Simulation summary

Within HISS, SrLi₆Zn₄ (No. 187) is found to have a computed band gap of 0.00 eV.
Within r2SCAN+SOC, Ba₈Cu₃Au₃Zn₂ (No. 42) (Fmm2 ordering, 100% unlike pairs) is found to have a DOS within ~0.4 eV of E_F of 0.749 states/eV per atom.
Within DFT-PBEsol, CuGaOTe (No. 129) (lattice parameters set to CuAlOTe values) is found to have a computed band gap of 0.00 eV.
SnC₂N₂Se₂ (No. 2) (under an applied pressure of 2 GPa) was studied in evGW0@r2SCAN, where its computed band gap equals 3.43 eV.
Within LDA (VWN), TiRhPdGa (F-43m) (on the lattice of MnRhPdGa) is found to have a DOS within ~0.2 eV of E_F of 0.879 states/eV per atom and a mean magnitude of the group velocity on the Fermi surface of 2.648 10⁵ m/s.
Within DFT-PBEsol, Y₂FeO₄ (No. 139) is found to have a density of 6.103 g/cm3, a nearest-neighbor distance averaged over all atoms of 2.018 Å, a unit cell dimension a of 3.660 Å, a c lattice constant of 12.09 Å and an Y-site bond length averaged over the 9 nearest neighbours of 2.517 Å.
Within HISS, Hf₂MnCo₃ (No. 194) (remark: not the ground state) is found to have a computed band gap of 0.00 eV.
Within PET-OMat-S (machine-learned potential), Ni₉InSn₂ (No. 123) is found to have a shear modulus (VRH average) of 71.37 GPa, a Hill-averaged Young's modulus of 186.9 GPa, a C11 of 226.1 GPa, a C12 of 132.5 GPa, a C13 of 131.8 GPa and a C33 of 226.2 GPa.
AgH₄C₂N₃Te₂ (No. 14) was studied in SevenNet-0+D3(BJ) (machine-learned potential) (remark: doubtful: it relaxed to a cell whose proportions differ from the given one's by over 8%), where its shear modulus (VRH average) equals 6.29 GPa, its Hill-averaged Young's modulus equals 17.00 GPa and its Hill-averaged Poisson ratio equals 0.352.
Within PET-OMat-S (machine-learned potential), Co₆PtNi₂ (No. 164) is found to have a minimum optical phonon frequency ω_min at the Γ point (imaginary modes negative) of 44.88 cm⁻¹.
Within DFT-PBEsol, Mn₃PtNi₂ (No. 65) (remark: not the ground state) is found to have a density of 10.32 g/cm3, a nearest-neighbor distance averaged over all atoms of 2.524 Å, a unit cell dimension a of 3.973 Å, a cell length b of 11.86 Å, a c lattice constant of 3.260 Å and a Mn-site bond length averaged over the 12 nearest neighbours of 2.645 Å.
Within r2SCANh, NaAg2AlH6 (Fm-3m) is found to have a computed band gap of 1.61 eV.
Within DFT-PBEsol, RbFeI₃ (No. 194) (up-up-down-down spin configuration) is found to have a net magnetization of 0.00 μ_B/atom.
Within HSE12, CoNi (Pmma) (at 20 GPa) is found to have a DOS within ~0.2 eV of E_F of 0.353 states/eV per atom, a spin polarization around the Fermi energy of -47.49 % and a largest single-site spin moment (m_max) of 2.138 μ_B. Experiment gives CoNi (Fm-3m) at ambient pressure an ordered moment of 1.8 μB (for Co, neutron diffraction).
Within DFT-PBEsol, Rb₃TaSeTe₃ (No. 36) (Cm ordering, 40% unlike pairs) is found to have an enthalpy of formation of -0.81 eV per atom.
LaLuH₂O₂S₂ (No. 6) was studied in BLYP (remark: doubtful: it includes the strain energy of another functional's geometry), where its enthalpy of formation equals -2.10 eV per atom.
Within DFT-PBEsol, RhCo₃Ag₃Au (No. 115) is found to have a density of 11.83 g/cm3, a nearest-neighbor distance averaged over all atoms of 2.689 Å, a unit cell dimension a of 3.841 Å, a c lattice constant of 7.613 Å and an Au-site bond length averaged over the 12 nearest neighbours of 2.693 Å.
Within GAM, MgBe₃SeTe₃ (No. 38) is found to have a hole effective mass (harmonic mean over directions) of 0.383 m0.
Within WC, Ge₂Si (No. 194) (remark: doubtful: it includes the strain energy of another functional's geometry) is found to have an enthalpy of formation of 0.37 eV per atom.
Within DFT-r2SCAN, TaRhCoZn (No. 216) is found to have a net magnetization of 0.25 μ_B/atom.
Mn2Pt2Ni5 (C2/m) was studied in DFT-PBEsol, where its enthalpy of formation equals -0.03 eV per atom.
Within MACE-MPA-0 (machine-learned potential), Y6IrO12 (R-3) (+4.5% uniaxial strain along [0001]) is found to have a cell volume per atom of 14.2 Å^3/atom.
Within DFT-PBEsol, Ir₅Ni₃ (No. 119) is found to have a computed band gap of 0.00 eV.
cubic titanium(IV) sulfide (under biaxial strain of +1% in the (110) plane) was studied in DFT-PBEsol, where its strain energy equals 1.031 meV/atom and its mean biaxial stress (tension positive) equals 1.106 GPa.
Cu₂MoO₄ (No. 15) was studied in DFT-PBEsol, where its average electron effective mass equals 1.03 m0.
Within DFT-r2SCAN, Mn₂Zr₂CSn₂ (No. 139) is found to have a DOS within ~0.2 eV of E_F of 0.489 states/eV per atom, a spin polarization around the Fermi energy of -40.20 % and a largest single-site spin moment (m_max) of 3.408 μ_B.
Within DFT-HSE06, ordered In₀.₅Ga₀.₂₅Al₀.₂₅N (No. 38) ([100] axis strained uniaxially by +1%) is found to have a computed smallest valence-to-conduction band gap at the same k-point of 1.869 eV, a median optical transition energy of 8.034 eV, a strain energy of 0.919 meV/atom and a uniaxial stress (tension positive) of 2.262 GPa.
Nb₃Te₂ (No. 139) was studied in r2SCAN+rVV10 (remark: doubtful: it includes the strain energy of another functional's geometry), where its enthalpy of formation equals -0.41 eV per atom.
Within DFT-HSE06, Zr₃Co₃Zn₂Hg (No. 40) (Pm ordering, 67% unlike pairs) (remark: doubtful: it includes the strain energy of another functional's geometry) is found to have an enthalpy of formation of -0.25 eV per atom.
Within DFT-PBEsol, V₃Mo₂Cr₄ (No. 164) (sheared by +4.5% between the [11̄00] and [112̄0] axes) is found to have a computed band gap of 0.00 eV.
Within DFT-PBEsol, Co4RhNiAl6 (Imm2) is found to have a DOS within ~0.4 eV of E_F of 0.515 states/eV per atom, a spin polarization around the Fermi energy of 6.50 % and a largest single-site spin moment (m_max) of 0.205 μ_B.
Within DFT-HSE06, Ni₂CuTi₅ (No. 44) (lattice parameters set to Ni₂CuAl₅ values) is found to have a DOS within ~0.2 eV of E_F of 0.597 states/eV per atom.